Calculated properties

PET-OMat-S+D3(BJ) (machine-learned potential) run on (001)-oriented WMo2Si6 surface [C222], thickness t = 6.6 Å finished: surface energy = 2.52 J/m²
r2SCAN run on hcp Pd [P63/mmc], (10-10) surface, 9.4 Å film (remark: doubtful: it includes the strain energy of another functional's geometry) finished: surface energy = 1.50 J/m² [measured: Pd (fcc, Fm-3m): mean surface energy 2.1 J/m²]
PBE run on (10-10)-oriented 2H-GaP surface, thickness t = 13.2 Å (remark: doubtful: it includes the strain energy of another functional's geometry) finished: surface energy = 0.63 J/m² [measured: GaP (zinc-blende, F-43m): surface energy 1.9 J/m² ((110) face)]
PBE run on (111)-oriented Au surface, thickness t = 18.8 Å (remark: doubtful: it includes the strain energy of another functional's geometry) finished: surface energy = 0.59 J/m² [measured: Au (Fm-3m): mean surface energy 1.41 J/m² (at melting point, in vacuum, zero creep)]